MgZnSeS (P3m1) by HSE06 => magnetization M 0.0 μB per atom
AgRhS$_2$ (#166) by r²SCAN+rVV10 => magnetization M 0.0 μB per atom
Dy(OH)$_2$Br (#11) by r²SCANh (remark: 4f moments left out) => magnetization M 0.0 μB per atom
PuRh$_2$Si$_2$ (#139) by r²SCAN => magnetization M 0.0 μB per atom
Sr2V3O9 (Cc) by r²SCAN => magnetization M 0.0 μB per atom
V2AlC MAX phase (P63/mmc) by r²SCAN+rVV10 => magnetization M 0.0 μB per atom
As$_2$TeS$_2$ (#166) by r²SCAN+rVV10 => magnetization M 0.0 μB per atom
Th$_2$SiS (#166) by r²SCAN => magnetization M 0.0 μB per atom
NdTa3O9 (P21/m) by r²SCAN+rVV10 (remark: 4f moments left out) => magnetization M 0.0 μB per atom
SrCa$_2$Rh (#62) by r²SCAN => magnetization M 0.0 μB per atom
Nb$_2$MoO$_8$ (#1) by r²SCANh => magnetization M 0.0 μB per atom
Tl3Ga5Te8 (P422) by r²SCAN => magnetization M 0.0 μB per atom
Pt$_5$TlP (#123) by r²SCAN => magnetization M 0.0 μB per atom
Nb2CoGa3 (P63/mmc) by r²SCAN => magnetization M 0.0 μB per atom
ErSCl (#59) by HSE06+D3 (remark: 4f moments left out) => magnetization M 0.0 μB per atom
CaCu$_2$O$_2$ (#141) by r²SCAN => magnetization M 0.0 μB per atom
β-trizinc bis(orthophosphate) by r²SCAN+rVV10 => magnetization M 0.0 μB per atom
Li2BaSi (Pmmn) by r²SCAN => magnetization M 0.0 μB per atom
BeAl$_2$S$_4$ (#121) by HSE06 => magnetization M 0.0 μB per atom
CaCr2O6 (C2/m) by r²SCAN+U => magnetization M 0.2 μB per atom
YRh$_3$As$_2$ (#59) by r²SCAN => magnetization M 0.0 μB per atom
AgCuCdSiTe$_4$ (#82) by HSE06+D3 => magnetization M 0.0 μB per atom
K3ScV2O8 (P-3m1) by PBEsol => magnetization M 0.0 μB per atom
Sr$_2$FePdO$_6$ (#148) by r²SCAN+U => magnetization M 0.0 μB per atom
scheelite-type barium molybdate(VI) (#88) by r²SCAN+U => magnetization M 0.0 μB per atom
Cs$_2$AsTe$_3$ (#14) by r²SCAN+rVV10 => magnetization M 0.0 μB per atom
GaAlTe$_3$ (#9) by r²SCAN => magnetization M 0.0 μB per atom
BaPtO3 (P63mc) by r²SCAN => magnetization M 0.0 μB per atom
europium(II) thiosilicate (Eu$_2$SiS$_4$) (#11) by r²SCAN (remark: the magnetic order is undecided) => magnetization M 2.0 μB per atom
YNi$_5$B$_2$ (#71) by r²SCAN => magnetization M 0.0 μB per atom
Ca$_2$ZnP$_2$ (#36) by r²SCAN+rVV10 => magnetization M 0.0 μB per atom
P$_2$Te$_2$O$_9$ (#9) by HSE06 => magnetization M 0.0 μB per atom